Simulation summary

Task: estimate the HSE06 result for the magnesium-hydrogen pair (Mg_Si–H_i) in 4H-SiC in P6_3mc (4H phase, +1 charge state, spin-1 state, on the Si k site, near-Cs symmetry) (remark: such values missed their lab check; not corrected for spin contamination).
Answer: ZFS parameter D (spin-spin only) 1512 MHz and magnitude of the zero-field splitting parameter E (spin-spin contribution only) 157 MHz